Computed values

formula & case & method & remark & barrier to hop into a neighbouring Pd vacancy [eV] \\
\hline
In on Pd's site in amorphous Pd80Si20 & mean over sites & RPBE on r2SCAN geometries & not checked against measurements; a learned potential made the glass; some hops end in hardly any well; only 2 sites gave a value; sites were chosen for an easy hop of the host's atom & 0.11 \\